DFT results

Formula & Theory & Result \\
\hline
gaseous VI & r2SCAN-D4//PBE0-D3(BJ) & energy of the broken-symmetry triplet relative to the quintet 85.3 kJ/mol \\
gaseous MoO & PBE0-D3(BJ) & energy of the broken-symmetry triplet relative to the quintet 44.0 kJ/mol; energy of the broken-symmetry singlet relative to the quintet 78.6 kJ/mol \\
gaseous NbBr & PBE0-D3(BJ) & energy of the broken-symmetry triplet relative to the quintet 66.8 kJ/mol \\
gaseous VBr & ωB97M(2)//PBE0-D3(BJ) & energy of the broken-symmetry triplet relative to the quintet 58.8 kJ/mol \\
gaseous ReI3 & ωB97M(2)//PBE0-D3(BJ) & energy of the broken-symmetry triplet relative to the quintet 43.6 kJ/mol; energy of the broken-symmetry singlet relative to the quintet 68.9 kJ/mol \\
gaseous NbCl & PBE0-D3(BJ) & energy of the broken-symmetry triplet relative to the quintet 66.3 kJ/mol \\
gaseous VF & PBE0-D3(BJ) & energy of the broken-symmetry triplet relative to the quintet 77.5 kJ/mol \\
gaseous NbI & ωB97M-V//PBE0-D3(BJ) & energy of the broken-symmetry triplet relative to the quintet 57.8 kJ/mol \\